We ran r²SCAN+rVV10 on KMg$_{3}$Sn$_{2}$Sb$_{3}$O$_{15}$ (P$\bar{3}$, No. 147) and found that its formation energy is -2.09 eV per atom.

We ran r2SCAN on Ca3MoO6 (R-3c) (element: Li) and found that its mean binding energy of Li in the voids is 1.76 eV, its mean voltage on filling with Li is 1.76 V, its swelling on filling with Li is -0.9 %, its Li atoms taken up per formula unit is 0.5 and its energy above rivals once filled with Li is 43 meV per atom.

When Ni$_{2}$SnBr$_{6}$ (P$\bar{3}$1c, No. 163) is calculated with HSE06, the calculated least direct gap is 2.58 eV.

We ran HSE06 on Ca$_{6}$(BrO)$_{2}$(O$_{2}$)$_{5}$ (P$\bar{1}$, No. 2) and found that its calculated least direct gap is 3.30 eV.